DFT results

compound	space group	case	theory	remark	result
tetragonal Mo3B2 (molybdenum boride)	P4/mbm	-	DFT (PBEsol)	not checked against measurements	squared Drude plasma energy (along a) 36.4 eV²; squared Drude plasma energy (along c) 23.8 eV²
breithauptite (NiSb)	P63/mmc	-	DFT (r2SCAN)	not checked against measurements	squared Drude plasma energy (along a) 43.2 eV²; squared Drude plasma energy (along c) 37.7 eV²
cubic PtAg3 intermetallic	Pm-3m	-	DFT (PBEsol)	not checked against measurements	squared Drude plasma energy 50.7 eV²
B1 HfN	-	-	RPBE	not checked against measurements	squared Drude plasma energy 80.1 eV²
L12 Ir3Zr	-	-	DFT (r2SCAN)	not checked against measurements	squared Drude plasma energy 39.3 eV²
δ-Ga3Ni5	-	in the setting with a < b	DFT (PBEsol)	not checked against measurements	squared Drude plasma energy (along a) 19.7 eV²; squared Drude plasma energy (along b) 13.8 eV²; squared Drude plasma energy (along c) 15.4 eV²
Pt2Mo-type Ni2V	-	-	RPBE	not checked against measurements	squared Drude plasma energy (along a) 41.2 eV²; squared Drude plasma energy (along b) 26.0 eV²; squared Drude plasma energy (along c) 9.62 eV²
C49 TiSi2	-	-	DFT (r2SCAN)	not checked against measurements	squared Drude plasma energy (along a) 13.3 eV²; squared Drude plasma energy (along b) 5.24 eV²; squared Drude plasma energy (along c) 14.4 eV²